Calculated properties

| crystal | system | theory | remark | areal density of contacts from the film's O to the electrode's Ir [per nm²] | shortest length of contacts from the film's O to the electrode's Ir [Å] | mean length of contacts from the film's O to the electrode's Ir [Å] | areal density of contacts from the film's Hf to the electrode's Ir [per nm²] | shortest length of contacts from the film's Hf to the electrode's Ir [Å] | mean length of contacts from the film's Hf to the electrode's Ir [Å] |
|---|---|---|---|---|---|---|---|---|---|
| tetragonal P42/nmc HfO₂ (100) film sandwiched between Ir(110) electrodes under short-circuit conditions | 8 cation planes thick, clamped to the polar phase's lattice, pseudocubic indices, fourfold axis in the plane along the polar phase's long axis, fcc Ir strained to fit the film, abrupt single-domain model, at the narrower of its two interfaces | r²SCAN+rVV10 | not checked against measurements; the film reconstructed here | 7.6 | 2.00 | 2.04 | 15.3 | 2.77 | 3.15 |